Simulation summary

Compound  Space group  System  Functional  Remark  Energy relative to the ordered Cm structure [meV atom⁻¹]
AlIn3Se4  P1  P1 order with 50% unlike pairs  PET-MAD-S 1.6+D3(BJ) (machine-learned potential)  -  -9.043
Sc₄AsTeSe₃  P-1  P-1 site ordering, fraction of unlike pairs = 39%  PET-OMAD-S (machine-learned potential)  -  -9.952
ordered Ta₀.₅Nb₀.₅C  C2/m  ordered variant in C2/m  SCAN  doubtful: it includes the strain energy of another functional's geometry  1.123
Sn3Ge3SeS3Te2  P1  P1 order with 50% unlike pairs  DFT-HSE06  doubtful: it includes the strain energy of another functional's geometry  -1.803
ordered GaTe₀.₂₅S₀.₇₅  Pm  P1 site ordering, fraction of unlike pairs = 39%  HSE06+D3(BJ)  doubtful: it includes the strain energy of another functional's geometry  -0.655